Within ωB97M-V//ωB97X-D3(BJ), gaseous MnBr(CO)3 (name: bromotricarbonylmanganese) is found to have an electronic energy of the quintet relative to the singlet of 0.20 eV and a singlet–triplet splitting ΔE_ST (triplet minus singlet, no ZPE) of 0.41 eV.
Within ωB97M-V//ωB97X-D3(BJ), gaseous RuCl4 (name: ruthenium tetrachloride) (remark: a ground state's spin is unsure) is found to have an electronic energy of the quintet relative to the singlet of 0.31 eV and a singlet–triplet splitting ΔE_ST (triplet minus singlet, no ZPE) of 0.34 eV.
gaseous Mo(CO)(NO)⁻ (singlet, anion of: carbonyl(nitrosyl)molybdenum) was studied in B2GP-PLYP-D3(BJ)//ωB97X-D3(BJ), where its electronic energy of the quintet relative to the singlet equals 1.19 eV.
Within r2SCAN-D4//ωB97X-D3(BJ), gaseous MnCp2⁻ (singlet, anion of: bis(cyclopentadienyl)manganese) is found to have an electronic energy of the quintet relative to the singlet of 0.80 eV and an electronic energy of the septet relative to the singlet of 0.90 eV.